Simulation summary

Ge dangling bond back-bonded to three Si atoms near the SiO2/relaxed Si0.75Ge0.25(001) interface, 0.5 Å into the Si0.75Ge0.25 from interface 2, total charge +1, reaction: Ge-H + H in a bond of the channel → bare Ge + H2 by r2SCAN + transition-state theory with a kT/h prefactor (remark: one path at one site in one model; the same calculation in HSE06 missed its lab check) -> log10 of the ZPE-corrected reverse rate constant in s⁻¹ at 125 °C 2.3, log10 of the ZPE-corrected reverse rate constant in s⁻¹ at 400 °C 6.9
interface model 2 of SiO2 on Si(001), Si dangling bond (backed by three Si, a centre of the Pb family) near the interface, 1.2 Å into the Si from interface 2, total charge 0, reaction: Si-H + H′2 → Si-H′ + HH′ by RPBE + transition-state theory with a kT/h prefactor (remark: one path at one site in one model; the same calculation in HSE06 missed its lab check) -> log10 of the ZPE-corrected reverse rate constant in s⁻¹ at 125 °C -16.2, log10 of the ZPE-corrected reverse rate constant in s⁻¹ at 400 °C -4.1
near-interfacial V_O in an amorphous Al2O3/In3GaZn2O8 bilayer, both layers amorphous, 6.7 Å into the amorphous In3GaZn2O8 from interface 2, total charge +2, reaction: H in the O vacancy + H on a nearby anion → the vacancy + H2 by HISS + transition-state theory with a kT/h prefactor (remark: one path at one site in one model; an end point may not be fully relaxed; the end differs between HSE06 and r2SCAN; not checked against measurements) -> log10 of the ZPE-corrected reverse rate constant in s⁻¹ at 125 °C 6.2, log10 of the ZPE-corrected reverse rate constant in s⁻¹ at 400 °C 9.2
an O vacancy near the interface of amorphous Al2O3 on amorphous InGa3Zn2O8, 0.8 Å into the amorphous InGa3Zn2O8 from interface 2, total charge 0, reaction: the O vacancy + H2 → 2 H on its cations by r2SCAN + transition-state theory with a kT/h prefactor (remark: one path at one site in one model; not checked against measurements) -> log10 of the ZPE-corrected reverse rate constant in s⁻¹ at 125 °C -4.1, log10 of the ZPE-corrected reverse rate constant in s⁻¹ at 400 °C 3.1
regular Si-N bond near the interface of Si3N4 on Si(001), 0.5 Å into the Si from interface 1, total charge 0, reaction: Si-N + H2O → Si-OH + H-N by r2SCAN + transition-state theory with a kT/h prefactor (remark: one path at one site in one model; not checked against measurements) -> log10 of the ZPE-corrected reverse rate constant in s⁻¹ at 125 °C 4.7, log10 of the ZPE-corrected reverse rate constant in s⁻¹ at 400 °C 8.3
intact In–O bond close to the interface between amorphous SiO2 and the amorphous InGaZnO4 beneath it (model 2), 0.2 Å into the amorphous SiO2 from interface 2, total charge 0, reaction: In-O + H2O → In-OH + H-O by HSE06 + transition-state theory with a kT/h prefactor (remark: one path at one site in one model; the bonds that change differ from those named; not checked against measurements) -> log10 of the ZPE-corrected reverse rate constant in s⁻¹ at 125 °C 6.9, log10 of the ZPE-corrected reverse rate constant in s⁻¹ at 400 °C 9.6
N(Si)2 dangling-bond defect near the interfaces of Si3N4 with the polar faces of Al0.25Ga0.75N, 5.5 Å into the amorphous Si3N4 from interface 1, the metal face, (0001), of Al0.25Ga0.75N against Si3N4, total charge 0, reaction: N• + H2 → N-H + H by r2SCAN + transition-state theory with a kT/h prefactor (remark: one path at one site in one model; the released atom ends up bonded, not free; not checked against measurements) -> log10 of the ZPE-corrected reverse rate constant in s⁻¹ at 125 °C 0.1, log10 of the ZPE-corrected reverse rate constant in s⁻¹ at 400 °C 5.6
a Si dangling bond (backed by two Ge and one O) near the interface of HfO2/SiO2 on Si0.75Ge0.25(001) strained to Si, 0.4 Å into the Si0.75Ge0.25 from interface 4, the lower (001) face of Si0.75Ge0.25 against SiO2, total charge 0, reaction: Si-H + HF → Si-F + H2 by r2SCAN + transition-state theory with a kT/h prefactor (remark: one path at one site in one model; the products have a lower arrangement; not checked against measurements) -> log10 of the ZPE-corrected reverse rate constant in s⁻¹ at 125 °C -18.4, log10 of the ZPE-corrected reverse rate constant in s⁻¹ at 400 °C -5.4